Computed values

Calculations on the (010) surface plane of orthorhombic AlO$_4$W in Cmmm, No. 65 (slab thickness = 10.0 Å) with r²SCAN yield a mean distance to the nearest neighbour of 1.884 Å, a distance between the film's outermost nuclei of 9.534 Å and a shortest distance between two atoms of 1.771 Å.

Calculations on the (11$\bar{2}$0) surface plane of rhombohedral Mo$_4$NbTa$_2$Ti in R$\bar{3}$m, No. 166 (slab thickness = 4.5 Å) with r²SCAN yield a mean distance to the nearest neighbour of 2.627 Å, a distance between the film's outermost nuclei of 2.211 Å and a shortest distance between two atoms of 2.607 Å.

With r2SCAN+D3(BJ), we obtain for a 2D sheet of tetragonal titanium monotelluride in P4/nmm, No. 129 (4 layers thick) a mean distance to the nearest neighbour of 2.804 Å, a height between the outermost atoms of 25.25 Å and a mean spacing of the layers of 7.051 Å.

Calculations on the (11$\bar{2}$0) surface plane of rhombohedral CdHg$_2$MgTe$_4$ in R3m, No. 160 (slab thickness = 11.5 Å) with HSE yield a mean distance to the nearest neighbour of 2.782 Å, a distance between the film's outermost nuclei of 9.725 Å and a shortest distance between two atoms of 2.731 Å.

With r²SCAN, we obtain for the (100) surface plane of monoclinic Au$_3$Pd$_8$ in C2/m, No. 12 (slab thickness = 8.5 Å) a mean distance to the nearest neighbour of 2.734 Å, a distance between the film's outermost nuclei of 7.872 Å and a shortest distance between two atoms of 2.677 Å.

Calculations on the (001) surface of AgZn4 in Immm (20.4 Å film) with r²SCAN yield a mean distance to the nearest neighbour of 2.666 Å, a distance between the film's outermost nuclei of 19.18 Å and a shortest distance between two atoms of 2.600 Å.

With GGA-PBEsol, we obtain for a (11-20) film of RhCo3Pt (about 8 Å thick, with Ni for the outermost Rh) a mean distance to the nearest neighbour of 2.390 Å, a height between the outermost atoms of 6.739 Å and a distance from a replaced site to the nearest atom of the rest of the film of 2.474 Å.

With r²SCAN, we obtain for the (010) surface plane of monoclinic Au$_4$CuPd$_3$ in C2/m, No. 12 (slab thickness = 6.0 Å) a mean distance to the nearest neighbour of 2.743 Å, a distance between the film's outermost nuclei of 4.077 Å and a shortest distance between two atoms of 2.660 Å.

Calculations on a (0001) film of HfTa2Nb2 (about 10 Å thick (on the ordered crystal's own axes), with Mo for the outermost Ta) with GGA-PBEsol yield a mean distance to the nearest neighbour of 2.652 Å, a height between the outermost atoms of 7.605 Å and a distance from a replaced site to the nearest atom of the rest of the film of 2.445 Å.

Calculations on the (110) surface of Fe2AlSi in P4/mmm (7.9 Å film) with r²SCAN yield a mean distance to the nearest neighbour of 2.363 Å, a distance between the film's outermost nuclei of 6.147 Å and a shortest distance between two atoms of 2.318 Å.

With GGA-PBEsol, we obtain for the (110) surface plane of tetragonal Cu$_3$FeZr$_4$ in P4/mmm, No. 123 (slab thickness = 11.3 Å) a mean distance to the nearest neighbour of 2.659 Å, a distance between the film's outermost nuclei of 9.112 Å and a shortest distance between two atoms of 2.497 Å.

With r²SCAN, we obtain for the (110) surface plane of tetragonal Co$_2$PdSc$_3$ in P4/mmm, No. 123 (slab thickness = 6.7 Å) a mean distance to the nearest neighbour of 2.680 Å, a distance between the film's outermost nuclei of 4.574 Å and a shortest distance between two atoms of 2.594 Å.

Calculations on the (110) surface plane of FeB-type titanium monosilicide in Pnma, No. 62 (slab thickness = 9.5 Å) with r²SCAN yield a mean distance to the nearest neighbour of 2.446 Å, a distance between the film's outermost nuclei of 8.465 Å and a shortest distance between two atoms of 2.351 Å.

Calculations on the (11-20) surface of CaYPd4Al2 in P-6m2 (10.8 Å film) with r²SCAN yield a mean distance to the nearest neighbour of 2.636 Å, a distance between the film's outermost nuclei of 8.812 Å and a shortest distance between two atoms of 2.505 Å.

Calculations on the (0001) surface plane of hexagonal Ru$_3$Ta in P6$_3$/mmc, No. 194 (slab thickness = 4.3 Å) with r²SCAN yield a mean distance to the nearest neighbour of 2.536 Å, a distance between the film's outermost nuclei of 2.060 Å and a shortest distance between two atoms of 2.536 Å.

Calculations on the (010) surface plane of monoclinic CdS$_3$TeZn$_3$ in Cm, No. 8 (slab thickness = 7.9 Å) with HSE yield a mean distance to the nearest neighbour of 2.362 Å, a distance between the film's outermost nuclei of 7.375 Å and a shortest distance between two atoms of 2.271 Å.

With GGA-PBEsol, we obtain for a (10$\bar{1}$0) slab of EuMg$_2$ (~11 Å thick, outermost Eu replaced by Y) a mean distance to the nearest neighbour of 3.164 Å, a height between the outermost atoms of 9.008 Å and a distance from a replaced site to the nearest atom of the rest of the film of 3.283 Å.

Calculations on the (010) surface of Ga2AlP2Sb in Cm (6.0 Å film) with HSE yield a mean distance to the nearest neighbour of 2.393 Å, a distance between the film's outermost nuclei of 4.794 Å and a shortest distance between two atoms of 2.320 Å.

Calculations on the (11-20) surface of Ti2SnN in R3m (4.6 Å film) with r²SCAN yield a mean distance to the nearest neighbour of 2.182 Å, a distance between the film's outermost nuclei of 3.136 Å and a shortest distance between two atoms of 1.912 Å.

Calculations on the (001) surface of Mg4In4Sn in I4/mmm (6.6 Å film) with r²SCAN yield a mean distance to the nearest neighbour of 3.111 Å, a distance between the film's outermost nuclei of 4.805 Å and a shortest distance between two atoms of 3.071 Å.

With GGA-PBEsol, we obtain for the (0001) surface plane of trigonal MoTa$_2$Ti$_6$ in P$\bar{3}$, No. 147 (slab thickness = 5.6 Å) (remark: doubtful: the cells may differ in a second way, such as a distortion that only some of them made, so their differences needn't come from the stated change) a mean distance to the nearest neighbour of 2.586 Å and a shortest distance between two atoms of 2.477 Å.

Calculations on a (100) slab of HfMn$_2$P$_2$ (thickness t ≈ 8 Å (ordered-cell indices), Re substitution at the outermost Mn sites) with GGA-PBEsol yield a mean distance to the nearest neighbour of 2.316 Å, a height between the outermost atoms of 5.996 Å and a distance from a replaced site to the nearest atom of the rest of the film of 2.262 Å.

Calculations on a (110) film of Pd2AuBi (about 9 Å thick, with Cu for the outermost Au) with GGA-PBEsol yield a mean distance to the nearest neighbour of 2.685 Å, a height between the outermost atoms of 7.439 Å and a distance from a replaced site to the nearest atom of the rest of the film of 2.578 Å.

With HSE06+D3, we obtain for a sheet of Sn3O4 in P21/c (1 layer) a mean distance to the nearest neighbour of 2.068 Å, a height between the outermost atoms of 5.275 Å, a lattice constant a of 4.877 Å and a lattice constant b of 5.762 Å.